First-principles data

LAK + Landauer transport predicts that the CsCl-type RuAl(110)/3.2 N atoms per nm²/CsCl-type RuAl(110) junction (listed from the bottom up, close-packed rows parallel) (remark: the same calculation in r2SCAN missed its lab check on sharp joins of pure metals; an idealized interface; a lower structure may exist) has an area-normalized resistance of 0.466 fΩ m², a ⟨R⟩, average electron reflection probability of 38.7 % and a ballistic Landauer conductance per unit area of 0.8308 ×10¹⁵ S/m².